Simulation summary

crystal; space group; system; method; metastable (3-/2-) CTL above the VBM [eV]
monoclinic HfO2; P21/c; Mg on Hf's site next to Mg on Hf's site; r²SCAN; 1.19